When unstrained SiO2 (amorphous, fused quartz glass) is measured, the density is 2.2 g/cm³ (293 K). When unstrained SiO2 (β-tridymite (intermediate), P6322) is measured, a = 5.01 Å. DFT-PBE predicts that silicon(IV) oxide (P6$_3$22) (+0.75% (11$\bar{2}$0) biaxial strain) has a cell length a of 5.128 angstrom, a c-axis lattice parameter of 8.693 angstrom, a theoretical density of 2.025 g cm⁻³, a mean NN distance of 1.624 angstrom, a minimum first-shell distance around Si of 1.622 angstrom and a longest Si–neighbour distance in the first coordination sphere of 1.626 angstrom.

PBE+D3(BJ) predicts that WSSe (Cm) (under uniaxial strain of -1.5% in the [010] direction) has a cell length a of 12.72 angstrom, a unit-cell edge length b of 3.172 angstrom, a c-axis lattice parameter of 5.588 angstrom, a theoretical density of 8.803 g cm⁻³, a mean NN distance of 2.445 angstrom and a minimum first-shell distance around S of 2.406 angstrom.

DFT-PBE gives Fe3Pd7Ga4 (R3) a cell length a of 11.54 angstrom and a c-axis lattice parameter of 5.371 angstrom.

DFT-PBE gives InNO$_4$ (P3$_2$21) (under uniaxial strain of -2% in the [11$\bar{2}$0] direction) a cell length a of 4.429 angstrom, a c-axis lattice parameter of 11.09 angstrom, a theoretical density of 5.165 g cm⁻³, a mean NN distance of 1.519 angstrom, a minimum first-shell distance around N of 1.376 angstrom and a longest N–neighbour distance in the first coordination sphere of 1.396 angstrom.